Simulation summary

Within the study of doping limits (r2SCAN+rVV10, against HSE06's band edges), Sr4Ca3PbS8 (R-3m) is found to have a p-type doping limit above the VBM of -0.57 eV and an n-type doping limit (E_CBM − E_F) of 0.68 eV.

YInS2 (R-3m) was studied in r2SCAN meta-GGA, where its shear modulus μ equals 26 GPa and its Young's modulus (Y) equals 66 GPa.